crystal & space group & functional & result \\
\hline
YRhSb & P6̄2m, hexagonal & r2SCAN & imaginary part of the interband dielectric function at 3 eV 17; imaginary part of the interband dielectric function at 5 eV 10 \\
PtRh₂Te₂ & Ibam, orthorhombic & r2SCAN & imaginary part of the interband dielectric function at 0.5 eV 50; imaginary part of the interband dielectric function at 0.75 eV 43; imaginary part of the interband dielectric function at 1 eV 38; imaginary part of the interband dielectric function at 1.25 eV 36; imaginary part of the interband dielectric function at 1.5 eV 30; imaginary part of the interband dielectric function at 2 eV 23 \\